Calculated properties

scheelite-type scandium orthovanadate (I4₁/a), +1.5% biaxial strain in the (001) plane, other dimensions held
functional: SG4
strain energy per atom: 5.530 meV/atom
direction-averaged in-plane stress σip (positive for tension): 6.022 GPa

Cd₃Hg₂MgS₆ (P3m1)
functional: B3LYP
minimum optical phonon frequency ω_min at the Γ point (imaginary modes negative): 23.79 cm-1